With r²SCAN, we obtain for Ba4Au3Sn (space group Pmm2) a spectral reflectance R(λ) at 450 nm of 36 %, a spectral reflectance R(λ) at 550 nm of 38 %, a spectral reflectance R(λ) at 633 nm of 47 % and a spectral reflectance R(λ) at 650 nm of 48 %. With r²SCAN, we obtain for orthorhombic BaPd2In (space group No. 59) a spectral reflectance R(λ) at 450 nm of 42 %, a spectral reflectance R(λ) at 550 nm of 53 %, a spectral reflectance R(λ) at 633 nm of 60 % and a spectral reflectance R(λ) at 650 nm of 62 %. Calculations on Mg3ZrAg4 (space group P4/mmm) with r²SCAN yield a spectral reflectance R(λ) at 450 nm of 62 %, a spectral reflectance R(λ) at 550 nm of 55 %, a spectral reflectance R(λ) at 633 nm of 57 % and a spectral reflectance R(λ) at 650 nm of 59 %. Calculations on trigonal PtCuZn (space group No. 156) with r²SCAN yield a spectral reflectance R(λ) at 450 nm of 55 %, a spectral reflectance R(λ) at 550 nm of 61 %, a spectral reflectance R(λ) at 633 nm of 61 % and a spectral reflectance R(λ) at 650 nm of 61 %. Calculations on cubic NbVMoRu (space group No. 216) with r²SCAN yield a spectral reflectance R(λ) at 450 nm of 64 %, a spectral reflectance R(λ) at 550 nm of 61 %, a spectral reflectance R(λ) at 633 nm of 63 % and a spectral reflectance R(λ) at 650 nm of 64 %. Calculations on SrHf3N4 (space group P63/mmc) with r²SCAN yield a spectral reflectance R(λ) at 450 nm of 9 %, a spectral reflectance R(λ) at 550 nm of 68 %, a spectral reflectance R(λ) at 633 nm of 83 % and a spectral reflectance R(λ) at 650 nm of 82 %. With r²SCAN, we obtain for tetragonal NpNi2Si2 (space group No. 139) a spectral reflectance R(λ) at 450 nm of 40 %, a spectral reflectance R(λ) at 550 nm of 43 %, a spectral reflectance R(λ) at 633 nm of 45 % and a spectral reflectance R(λ) at 650 nm of 45 %. Calculations on orthorhombic Ca2PdPtSn4 (space group No. 38) with r²SCAN yield a spectral reflectance R(λ) at 450 nm of 52 %, a spectral reflectance R(λ) at 550 nm of 52 %, a spectral reflectance R(λ) at 633 nm of 50 % and a spectral reflectance R(λ) at 650 nm of 50 %. With r²SCAN, we obtain for MgNi4In (space group F-43m) a spectral reflectance R(λ) at 450 nm of 52 %, a spectral reflectance R(λ) at 550 nm of 66 %, a spectral reflectance R(λ) at 633 nm of 69 % and a spectral reflectance R(λ) at 650 nm of 70 %. Calculations on Mg4PtBi (space group C2/c) with r²SCAN yield a spectral reflectance R(λ) at 450 nm of 59 %, a spectral reflectance R(λ) at 550 nm of 57 %, a spectral reflectance R(λ) at 633 nm of 57 % and a spectral reflectance R(λ) at 650 nm of 58 %. Calculations on orthorhombic PdAgAu6 (space group No. 38) with r²SCAN yield a spectral reflectance R(λ) at 450 nm of 52 %, a spectral reflectance R(λ) at 550 nm of 56 %, a spectral reflectance R(λ) at 633 nm of 66 % and a spectral reflectance R(λ) at 650 nm of 67 %. With r²SCAN, we obtain for orthorhombic Pd2InSn (space group No. 59) a spectral reflectance R(λ) at 450 nm of 57 %, a spectral reflectance R(λ) at 550 nm of 60 %, a spectral reflectance R(λ) at 633 nm of 62 % and a spectral reflectance R(λ) at 650 nm of 63 %. Calculations on rhombohedral NaAmS2 (space group No. 166) with r²SCAN yield a spectral reflectance R(λ) at 450 nm of 21 %, a spectral reflectance R(λ) at 550 nm of 24 %, a spectral reflectance R(λ) at 633 nm of 21 % and a spectral reflectance R(λ) at 650 nm of 20 %. With r²SCAN, we obtain for hexagonal Mg6PdIn2 (space group No. 189) a spectral reflectance R(λ) at 450 nm of 78 %, a spectral reflectance R(λ) at 550 nm of 77 %, a spectral reflectance R(λ) at 633 nm of 80 % and a spectral reflectance R(λ) at 650 nm of 81 %. Calculations on orthorhombic Sc5CAs2 (space group No. 55) with r²SCAN yield a spectral reflectance R(λ) at 450 nm of 39 %, a spectral reflectance R(λ) at 550 nm of 28 %, a spectral reflectance R(λ) at 633 nm of 35 % and a spectral reflectance R(λ) at 650 nm of 36 %. With r²SCAN, we obtain for SrRhAs (space group I41md) a spectral reflectance R(λ) at 450 nm of 47 %, a spectral reflectance R(λ) at 550 nm of 48 %, a spectral reflectance R(λ) at 633 nm of 50 % and a spectral reflectance R(λ) at 650 nm of 51 %. Calculations on monoclinic TaNiB (space group No. 11) with r²SCAN yield a spectral reflectance R(λ) at 450 nm of 51 %, a spectral reflectance R(λ) at 550 nm of 53 %, a spectral reflectance R(λ) at 633 nm of 54 % and a spectral reflectance R(λ) at 650 nm of 54 %. With r²SCAN, we obtain for Sc6C2Sb3 (space group I4/mmm) a spectral reflectance R(λ) at 450 nm of 42 %, a spectral reflectance R(λ) at 550 nm of 39 %, a spectral reflectance R(λ) at 633 nm of 40 % and a spectral reflectance R(λ) at 650 nm of 39 %. Calculations on orthorhombic TaZn5 (space group No. 65) with r²SCAN yield a spectral reflectance R(λ) at 450 nm of 47 %, a spectral reflectance R(λ) at 550 nm of 49 %, a spectral reflectance R(λ) at 633 nm of 50 % and a spectral reflectance R(λ) at 650 nm of 50 %. With r²SCAN+rVV10, we obtain for monoclinic Sr3Y4S8 (space group No. 12) a spectral reflectance R(λ) at 450 nm of 12 %, a spectral reflectance R(λ) at 550 nm of 7 %, a spectral reflectance R(λ) at 633 nm of 5 % and a spectral reflectance R(λ) at 650 nm of 4 %. With r²SCAN, we obtain for orthorhombic Mg7Ag2Zn2 (space group No. 44) a spectral reflectance R(λ) at 450 nm of 85 %, a spectral reflectance R(λ) at 550 nm of 86 %, a spectral reflectance R(λ) at 633 nm of 84 % and a spectral reflectance R(λ) at 650 nm of 84 %. Calculations on Ru3RhGa4 (space group Pmmm) with r²SCAN yield a spectral reflectance R(λ) at 450 nm of 43 %, a spectral reflectance R(λ) at 550 nm of 41 %, a spectral reflectance R(λ) at 633 nm of 33 % and a spectral reflectance R(λ) at 650 nm of 32 %. Calculations on tetragonal ScWRu2 (space group No. 123) with r²SCAN yield a spectral reflectance R(λ) at 450 nm of 53 %, a spectral reflectance R(λ) at 550 nm of 59 %, a spectral reflectance R(λ) at 633 nm of 60 % and a spectral reflectance R(λ) at 650 nm of 60 %. Calculations on orthorhombic Y2Ni3Al5 (space group No. 36) with r²SCAN yield a spectral reflectance R(λ) at 450 nm of 54 %, a spectral reflectance R(λ) at 550 nm of 52 %, a spectral reflectance R(λ) at 633 nm of 52 % and a spectral reflectance R(λ) at 650 nm of 52 %.